r2SCAN+rVV10 predicts that aniline adsorbed on amorphous Al<sub>2</sub>O<sub>3</sub> bearing 7.2 fluorine atoms per square nanometer (1.11 nm² surface unit cell) (remark: includes a rearrangement of the surface; one patch of a glass that a learned potential made; the slab has a lower form) has a d<sub>min</sub>(N_molecule–Al_surface) of 2.03 angstrom, a maximum N-C bond strain in the molecule on adsorption of 5 % and a net Bader charge of the adsorbed molecule of 0.07 e.